First-principles data

Cu2MnSnSSe3 [Cm] was studied in vdW-DF, where its near-Fermi-level density of states (DOS, window half-width ≈ 0.2 eV) equals 0.098 states/eV per atom, its spin polarization near E_F equals 21.09 % and its highest spin magnetic moment among all atomic sites equals 4.307 Bohr magnetons.

Within r²SCAN+SOC, orthorhombic AlTi₂SiGe [Imm2, #44] (at the lattice parameters of Hf₂AlSiGe) is found to have a near-Fermi-level density of states (DOS, window half-width ≈ 0.2 eV) of 0.646 states/eV per atom.

cubic TiWTa₂ [Fm3̄m, #225] (at the lattice parameters of Ta₂WCu) was studied in HSE06, where its near-Fermi-level density of states (DOS, window half-width ≈ 0.2 eV) equals 1.117 states/eV per atom and its average electron speed at the Fermi level equals 5.663 10⁵ m/s.

Within revTPSS, alpha-Cr₂Ti is found to have a near-Fermi-level density of states (DOS, window half-width ≈ 0.2 eV) of 0.535 states/eV per atom.